First-principles data

According to r2SCAN+rVV10, the P21/c monoclinic phase of HfO2 with Gd dopants at 6.25% of cation sites and charge-neutralizing O vacancies at 1.56% of sites (epitaxially strained to the (001) plane of the polar phase at +2% biaxial strain, in its own lowest-energy orientation, single Hf30Gd2O63 SQS) has an average first-shell bond length of Gd of 2.291 Å.